At the r²SCAN level, stannite copper cadmium tin sulfide (+3.6% axial strain along [100] at fixed cross-section) shows a mean distance to the closest neighbouring atom of 2.387 angstrom, a distance from cadmium to the closest atom in its first coordination shell of 2.577 angstrom and a longest Cd–X distance (X = first-shell neighbor) of 2.577 angstrom.
At the HSE level, ordered LiMg0.5Zn0.5H3 [R3] shows a calculated smallest direct gap of 3.827 eV.
According to HSE, SrScIn [P4/nmm] has a volume per atom of 32.5 Å^3/atom.
At the GGA-PBEsol level, Sn3Ir3Ru3InMg2 [Imm2] shows a volume per atom of 15.7 Å^3/atom.